Calculated properties

At the r²SCAN, from the optical spectrum level, BaCaNb2O6 (Imm2) shows a Drude plasma energy ħω_p of 4.45 eV.
At the PBEsol, from the optical spectrum level, ScNi4P2 (P42/mnm) (wavelength: 633, thickness: 10) shows a Drude plasma energy ħω_p of 2.94 eV.
According to r²SCAN, from the optical spectrum, orthorhombic Zr2HIBr5 (#38) (wavelength: 633, thickness: 10) has a Drude plasma energy ħω_p of 1.85 eV.
According to r²SCAN+rVV10, from the optical spectrum, monoclinic Hg3BClF3 (#8) has a Drude plasma energy ħω_p of 4.39 eV.